DFT results

Task: estimate the WC result for the (001) CrB-type tantalum monoboride surface (d_slab = 7.9 Å).
Answer: vacuum work function 3.71 eV
Experiment gives TaB (Cmcm) a work function of 2.9 eV.